GGA-PBE run on Ti₂NbSi₆ in C222, #21, uniaxial strain ε = +1.5% along [010] finished: longest Si–neighbour distance in the first coordination sphere = 3.314 angstrom, average strain perpendicular to the loading direction = -0.176 %
GGA-PBE run on Ni₃CoSi₈ in Cmmm, #65, uniaxial strain ε = +1% along [001] finished: longest Si–neighbour distance in the first coordination sphere = 2.715 angstrom, average strain perpendicular to the loading direction = -0.299 %
GGA-PBEsol run on Sn₃SiGe₂ in Imm2, #44, +1% (001) biaxial strain finished: longest Si–neighbour distance in the first coordination sphere = 2.612 angstrom, strain component in the direction normal to (001) = -0.957 %
GGA-PBE run on orthorhombic tridymite (SiO2) in C2221, +2.4% uniaxial strain along [100] finished: longest Si–neighbour distance in the first coordination sphere = 1.625 angstrom
GGA-PBEsol run on SnHfSiO6 in P2, +1% uniaxial strain along [010] finished: longest Si–neighbour distance in the first coordination sphere = 1.626 angstrom, average strain perpendicular to the loading direction = -0.453 %
GGA-PBEsol run on NiPtSi₂ in Pmc2₁, #26 finished: longest Si–neighbour distance in the first coordination sphere = 2.742 angstrom
GGA-PBE run on CoRuMo₂Si₂ in Pmmm, #47, -2.4% (001) biaxial strain finished: longest Si–neighbour distance in the first coordination sphere = 3.115 angstrom, strain component in the direction normal to (001) = 2.665 %
GGA-PBEsol run on SnSi₂O₆ in C222, #21, uniaxial strain ε = +2.4% along [010] finished: longest Si–neighbour distance in the first coordination sphere = 1.625 angstrom, average strain perpendicular to the loading direction = -0.802 %
GGA-PBEsol run on ordered Si₀.₅Ge₀.₅ in Imm2, #44, +1% (010) biaxial strain finished: longest Si–neighbour distance in the first coordination sphere = 2.417 angstrom, strain component in the direction normal to (010) = -0.450 %
GGA-PBE run on Pd₂Pt₂GeSi₃ in Pm, #6, -1% (001) biaxial strain finished: longest Si–neighbour distance in the first coordination sphere = 2.876 angstrom, strain component in the direction normal to (001) = 1.155 %
GGA-PBE run on YLuSi2O7 in C2, -0.75% biaxial strain in the (001) plane finished: longest Si–neighbour distance in the first coordination sphere = 1.648 angstrom, strain component in the direction normal to (001) = 0.817 %
GGA-PBEsol run on ordered Ge₀.₈₇₅Si₀.₁₂₅ in Pmm2, #25 finished: longest Si–neighbour distance in the first coordination sphere = 2.421 angstrom
GGA-PBEsol run on Sn2GeSi5 in Cm, -2% uniaxial strain along [100] finished: longest Si–neighbour distance in the first coordination sphere = 2.557 angstrom, average strain perpendicular to the loading direction = 0.585 %
GGA-PBE run on TiGeSi in F222, #22, uniaxial strain ε = -3% along [001] finished: longest Si–neighbour distance in the first coordination sphere = 2.873 angstrom, average strain perpendicular to the loading direction = 0.647 %
GGA-PBEsol run on HfTiGe2Si2 in C2, +1.2% biaxial strain in the (001) plane finished: longest Si–neighbour distance in the first coordination sphere = 3.338 angstrom, strain component in the direction normal to (001) = -0.369 %
GGA-PBE run on PdTiSi₂ in Pmc2₁, #26, +1% (010) biaxial strain finished: longest Si–neighbour distance in the first coordination sphere = 2.878 angstrom, strain component in the direction normal to (010) = -1.321 %
r²SCAN run on B27 TiSi, uniaxial strain ε = -0.8% along [010] finished: longest Si–neighbour distance in the first coordination sphere = 2.764 angstrom, average strain perpendicular to the loading direction = 0.231 %
GGA-PBE run on GeSi7 in Cmm2, at 4.5 GPa finished: longest Si–neighbour distance in the first coordination sphere = 2.413 angstrom, (V − V_0)/V_0 = -5.053 %
GGA-PBE run on ordered Ge₀.₂Si₀.₈C in Cm, #8, external pressure of 4 GPa finished: longest Si–neighbour distance in the first coordination sphere = 1.899 angstrom, (V − V_0)/V_0 = -1.848 %
GGA-PBE run on SnHfSi₂O₈ in P2, #3, +1% (010) biaxial strain finished: longest Si–neighbour distance in the first coordination sphere = 1.921 angstrom, strain component in the direction normal to (010) = -0.959 %
GGA-PBE run on Co₄V₂TiZrSi₄ in Pm, #6, +1% (001) biaxial strain finished: longest Si–neighbour distance in the first coordination sphere = 2.723 angstrom, strain component in the direction normal to (001) = -0.769 %
GGA-PBE run on ordered NiGe₀.₅Si₀.₅ in Pmc2₁, #26, -0.5% (010) biaxial strain finished: longest Si–neighbour distance in the first coordination sphere = 2.763 angstrom, strain component in the direction normal to (010) = 0.490 %
GGA-PBE run on NiPd₄Ti₃Si₈ in Pm, #6, uniaxial strain ε = -0.5% along [100] finished: longest Si–neighbour distance in the first coordination sphere = 3.013 angstrom, average strain perpendicular to the loading direction = 0.200 %
GGA-PBE run on B31 NiSi, +1% (001) biaxial strain finished: longest Si–neighbour distance in the first coordination sphere = 2.695 angstrom, strain component in the direction normal to (001) = -0.883 %